{"compound": "cubic zirconium telluride (ZrTe)", "space_group": "F-43m", "method": "vdW-DF3-opt2", "mean density of states in a window of roughly ±0.2 eV centred on E_F [states/eV per atom]": 1.865, "avg. Fermi velocity v_F [10⁵ m/s]": 2.184}
{"compound": "Sn2MnSe3S3", "space_group": "Cm", "method": "rVV10", "avg. NN distance at the Sn site (6 neighbors) [angstrom]": 2.669}
{"compound": "C6H6N2O4S", "space_group": "Cc", "method": "GLLB-SC", "remark": "doubtful", "hole eff. mass (directional harmonic avg.) [mₑ]": 3.232}
{"compound": "trigonal W2Ru7Co intermetallic", "space_group": "P3m1", "system": "+4.5% [1-100]/[0001] shear strain", "method": "PBEsol", "⟨d_NN⟩ [angstrom]": 2.576, "smallest first-neighbour distance of ruthenium [angstrom]": 2.504, "largest Ru–ligand distance in the first coordination shell [angstrom]": 2.809}
{"compound": "tetragonal scandium manganese germanide (ScMnGe)", "space_group": "P4/nmm", "method": "HSE06", "net magnetic moment μ [μB/atom]": 1.29}
{"compound": "Na4SnP2", "space_group": "R-3m", "method": "MACE-MPA-0 (machine-learned potential)", "lowest zone-centre optic mode frequency (negative when imaginary) [1/cm]": -66.05}
{"compound": "LiGe2", "space_group": "R-3m", "method": "PET-MAD-S 1.6 (machine-learned potential)", "volume per atom [Å³ per atom]": 20.1}
{"compound": "orthorhombic Cr3Fe5 intermetallic", "space_group": "Cmmm", "system": "+1% (001) biaxial strain", "method": "mBEEF", "remark": "doubtful", "net magnetic moment μ [μB/atom]": 0.71}
{"compound": "MAX-phase Mo2GaC", "system": "under uniaxial strain of -0.8% in the [0001] direction", "method": "PBEsol", "mean density of states in a window of roughly ±0.2 eV centred on E_F [states/eV per atom]": 0.558, "strain energy per atom [meV per atom]": 0.335, "stress along the uniaxial loading direction (positive for tension) [GPa]": -1.187}
{"compound": "orthorhombic CaCuBi intermetallic", "space_group": "Pnma", "method": "PET-OMat-S (machine-learned potential)", "E_form [eV/atom]": -0.45}
{"compound": "orthorhombic BaEuAg2Cu2Ge4", "space_group": "C222", "method": "HSE06", "calculated electronic band gap [eV]": 0.00}
{"compound": "hexagonal ordered GaSe0.75S0.25", "space_group": "P63mc", "system": "at 3 GPa", "method": "rev-vdW-DF2", "hole eff. mass (directional harmonic avg.) [mₑ]": 0.212}
{"compound": "orthorhombic scandium gallium aluminum phosphide (Sc3Ga2Al3P8)", "space_group": "Cmm2", "system": "+1.6% (001) biaxial strain", "method": "PET-MAD-S 1.6 (machine-learned potential)", "volume per atom [Å³ per atom]": 22.9}
{"compound": "monoclinic C10H8As3O6Ta", "space_group": "C2", "method": "LDA", "remark": "doubtful: it includes the strain energy of another functional's geometry", "E_form [eV/atom]": -0.26}
{"compound": "orthorhombic titanium cobalt silicide (TiCoSi)", "space_group": "Pnma", "system": "uniaxially strained by +2% along [100], zero transverse strain", "method": "LAK", "mean density of states in a window of roughly ±0.4 eV centred on E_F [states/eV per atom]": 0.675}
{"compound": "tetragonal TaCo2Al5 intermetallic", "space_group": "I4/mmm", "method": "TPSS", "mean density of states in a window of roughly ±0.2 eV centred on E_F [states/eV per atom]": 0.194}
{"compound": "orthorhombic Ta5Ru intermetallic", "space_group": "Cmmm", "method": "SevenNet-0 (machine-learned potential)", "volume per atom [Å³ per atom]": 17.5}
{"compound": "Cs2CoSeSF", "space_group": "Cm", "method": "PET-OMat-S+D3(BJ) (machine-learned potential)", "G_VRH [GPa]": 24.80, "Young's modulus (Voigt–Reuss–Hill average) [GPa]": 63.50, "Poisson's ratio (Voigt–Reuss–Hill average)": 0.280, "polycrystalline longitudinal elastic wave velocity v_l [km/s]": 3.850, "polycrystalline transverse sound velocity [km/s]": 2.127, "θ_D from elastic constants [K]": 248.3}
{"compound": "RuF2Cl2", "space_group": "Cmmm", "method": "HISS", "remark": "not the ground state", "calculated electronic band gap [eV]": 3.41}
{"compound": "monoclinic CCl3F3Si", "space_group": "C2/m", "system": "under uniaxial strain of +1.6% in the [100] direction", "method": "HSE06+D3", "calculated E_g (direct) [eV]": 7.950}
{"compound": "tetragonal magnesium iridium oxide (MgIr2O6)", "space_group": "P42/mnm", "method": "r2SCAN", "volume per atom [Å³ per atom]": 10.6}
{"compound": "rhombohedral yttrium uranium oxide (Y6UO12)", "space_group": "R-3", "method": "PBEsol", "volume per atom [Å³ per atom]": 13.8}
{"compound": "cubic thorium rhodium arsenide (ThRhAs)", "space_group": "F-43m", "method": "MS2", "threshold energy for strong absorption (10 per micrometer) [eV]": 1.338, "optical reflectivity at a wavelength of 589 nm [%]": 44.63, "589 nm refractive index": 2.911, "imaginary part of the refractive index at 589 nm": 2.394, "193 nm refractive index": 1.760, "imaginary part of the refractive index at 193 nm": 2.771}
{"compound": "tetragonal rubidium manganese selenide (RbMnSe2)", "space_group": "I-4m2", "method": "LDA", "volume per atom [Å³ per atom]": 25.4}
{"compound": "Ba2CoZnSe6", "space_group": "Fm-3m", "method": "r2SCAN", "crystallographic density D_x [g cm⁻³]": 5.885, "⟨d_NN⟩ [angstrom]": 2.649, "cell parameter a [angstrom]": 9.950, "avg. NN distance at the Co site (6 neighbors) [angstrom]": 2.414}
{"compound": "monoclinic Hf2CN", "space_group": "C2/m", "method": "r2SCAN", "crystallographic density D_x [g cm⁻³]": 13.29, "⟨d_NN⟩ [angstrom]": 2.271, "cell parameter a [angstrom]": 10.73, "lattice constant b [angstrom]": 3.236, "lattice parameter c [angstrom]": 5.600, "interaxial angle β in the conventional cell [degrees]": 99.99}
{"compound": "orthorhombic Mo4Ir2PtAg intermetallic", "space_group": "Pmm2", "system": "+1.5% (001) biaxial strain", "method": "r2SCAN-L", "calculated electronic band gap [eV]": 0.00}
{"compound": "tetragonal Rb2CdGeSe4", "space_group": "I-4", "system": "lattice fixed to that of K2CdGeSe4", "method": "TPSSh", "calculated E_g (direct) [eV]": 2.518, "optical transition energy (median) [eV]": 6.179}
{"compound": "SrZrPI", "space_group": "R3m", "method": "HSE06", "avg. Fermi velocity v_F [10⁵ m/s]": 1.947}
{"compound": "Cs2Rb2KCuP2", "space_group": "R-3m", "method": "MACE-MPA-0 (machine-learned potential)", "volume per atom [Å³ per atom]": 34.9}
{"compound": "hexagonal magnesium nickel telluride (MgNi2Te3)", "space_group": "P6322", "system": "+1.6% (0001) biaxial strain", "method": "r2SCAN", "mean density of states in a window of roughly ±0.4 eV centred on E_F [states/eV per atom]": 0.593, "strain energy per atom [meV per atom]": 3.512, "mean biaxial stress (tension positive) [GPa]": 1.714}
{"compound": "C15 EuRh2", "method": "r2SCAN", "net magnetic moment μ [μB/atom]": 2.09}